First-principles data

formula, space group, method, result
Zn2PAt, I-42d, r²SCAN+rVV10, mean Zn Bader volume 16.9 Å³; mean P Bader volume 27.1 Å³; mean At Bader volume 44.2 Å³
Cu3Au8Al2, C2/m, DFT (r2SCAN), mean Cu Bader volume 12.3 Å³; mean Au Bader volume 21.0 Å³; mean Al Bader volume 6.1 Å³
Y3Mg2Pt3, P6_3/mcm, DFT (r2SCAN), mean Y Bader volume 17.2 Å³; mean Mg Bader volume 6.5 Å³; mean Pt Bader volume 36.4 Å³
Pd8GeBi2, C2/m, DFT (r2SCAN), mean Pd Bader volume 16.8 Å³; mean Ge Bader volume 12.7 Å³; mean Bi Bader volume 20.0 Å³
CoTi3Sn2(PO4)6, P1, r²SCAN+U, mean Co Bader volume 9.4 Å³; mean Ti Bader volume 6.8 Å³; mean Sn Bader volume 24.2 Å³; mean P Bader volume 2.8 Å³; mean O Bader volume 15.6 Å³
2-MnP4, P-1, DFT (r2SCAN), mean Mn Bader volume 9.9 Å³; mean P Bader volume 15.7 Å³
Tl2Ag2PaSe4, C2/m, r²SCAN+rVV10, mean Tl Bader volume 28.5 Å³; mean Ag Bader volume 19.5 Å³; mean Pa Bader volume 21.4 Å³; mean Se Bader volume 29.4 Å³
K4LaPu3O12, C2/m, r²SCAN+U, mean K Bader volume 18.7 Å³; mean La Bader volume 18.2 Å³; mean Pu Bader volume 14.2 Å³; mean O Bader volume 15.5 Å³
C8H20Cu4N2O18P4, P-1, r²SCAN+rVV10, mean N Bader volume 12.2 Å³; mean H Bader volume 3.9 Å³; mean Cu Bader volume 10.5 Å³; mean C Bader volume 9.3 Å³; mean P Bader volume 3.4 Å³; mean O Bader volume 15.7 Å³
Hf6Fe5Ir, Cmmm, DFT (r2SCAN), mean Hf Bader volume 13.7 Å³; mean Fe Bader volume 16.9 Å³; mean Ir Bader volume 23.8 Å³
Zr2CrCoIr2Al2, P-4m2, DFT (r2SCAN), mean Zr Bader volume 12.5 Å³; mean Cr Bader volume 13.7 Å³; mean Co Bader volume 14.8 Å³; mean Ir Bader volume 27.6 Å³; mean Al Bader volume 7.9 Å³
CoRh3Ir4, C2/m, DFT (r2SCAN), mean Co Bader volume 9.9 Å³; mean Rh Bader volume 13.3 Å³; mean Ir Bader volume 14.9 Å³
Ag14AuAs, Amm2, DFT (r2SCAN), mean Ag Bader volume 17.1 Å³; mean Au Bader volume 19.9 Å³; mean As Bader volume 18.9 Å³
WMnAl2, P4mm, DFT (r2SCAN), mean W Bader volume 21.1 Å³; mean Mn Bader volume 15.7 Å³; mean Al Bader volume 8.8 Å³
Sc4Ni5Al, P4/mmm, DFT (r2SCAN), mean Sc Bader volume 10.7 Å³; mean Ni Bader volume 19.5 Å³; mean Al Bader volume 8.2 Å³
CaTa6Sn6, P6/mmm, DFT (r2SCAN), mean Ca Bader volume 13.6 Å³; mean Ta Bader volume 18.3 Å³; mean Sn Bader volume 25.8 Å³
Ca8Au2Bi, C2/m, DFT (r2SCAN), mean Ca Bader volume 20.0 Å³; mean Au Bader volume 64.9 Å³; mean Bi Bader volume 69.7 Å³
Ta4Nb3Re, P4/mmm, DFT (r2SCAN), mean Ta Bader volume 17.2 Å³; mean Nb Bader volume 16.9 Å³; mean Re Bader volume 20.5 Å³
La4Al2S, C2/m, DFT (r2SCAN), mean La Bader volume 29.1 Å³; mean Al Bader volume 35.5 Å³; mean S Bader volume 27.4 Å³
La7Ni2Te2, Imm2, DFT (r2SCAN), mean La Bader volume 29.1 Å³; mean Ni Bader volume 28.4 Å³; mean Te Bader volume 40.7 Å³
Ni2AlSi3, C2221, DFT (r2SCAN), mean Ni Bader volume 14.8 Å³; mean Al Bader volume 5.2 Å³; mean Si Bader volume 14.2 Å³
Nb3SI3Br3Cl, P3m1, r²SCAN+rVV10, mean Nb Bader volume 14.4 Å³; mean S Bader volume 25.1 Å³; mean I Bader volume 37.5 Å³; mean Br Bader volume 31.3 Å³; mean Cl Bader volume 27.9 Å³
Cs2AgF4, I4/mmm, DFT (r2SCAN), mean Cs Bader volume 34.7 Å³; mean Ag Bader volume 14.4 Å³; mean F Bader volume 15.3 Å³
TlCrO4F, C2/m, DFT (r2SCAN), mean Tl Bader volume 15.5 Å³; mean Cr Bader volume 7.4 Å³; mean O Bader volume 17.9 Å³; mean F Bader volume 16.9 Å³
Sr2AgGaN, P2_1/m, DFT (r2SCAN), mean Sr Bader volume 20.6 Å³; mean Ag Bader volume 38.2 Å³; mean Ga Bader volume 22.1 Å³; mean N Bader volume 19.8 Å³
Zr3C2N, C2/c, DFT (r2SCAN), mean Zr Bader volume 11.4 Å³; mean C Bader volume 14.5 Å³; mean N Bader volume 13.2 Å³
CuSnF6, C2/c, r²SCAN+U, mean Cu Bader volume 8.7 Å³; mean Sn Bader volume 9.2 Å³; mean F Bader volume 14.0 Å³
Y5Bi2Sb2, Cmce, r²SCAN+rVV10, mean Y Bader volume 18.3 Å³; mean Bi Bader volume 45.1 Å³; mean Sb Bader volume 38.7 Å³
Sc6AsS5, C2/m, DFT (r2SCAN), mean Sc Bader volume 10.8 Å³; mean As Bader volume 28.2 Å³; mean S Bader volume 25.0 Å³
Nb2Mn3Pd, Ama2, DFT (r2SCAN), mean Nb Bader volume 16.6 Å³; mean Mn Bader volume 13.3 Å³; mean Pd Bader volume 18.8 Å³
Ta5Fe4Ru, P4/mmm, DFT (r2SCAN), mean Ta Bader volume 14.5 Å³; mean Fe Bader volume 14.0 Å³; mean Ru Bader volume 18.1 Å³
rock-salt InSe, -, DFT (r2SCAN), mean In Bader volume 21.0 Å³; mean Se Bader volume 29.3 Å³